compound & space group & method & result \\
\hline
Ti5Si3 & P63/mcm & r2SCAN meta-GGA & rms atomic displacement of titanium per Cartesian direction at 298 K 0.064 Å; rms atomic displacement of silicon per Cartesian direction at 298 K 0.069 Å \\
Cu2HgSiSe4 & Pmn2_1 & r2SCAN meta-GGA & constant-volume specific heat (Cv, 298 K) 0.278 J/g·K \\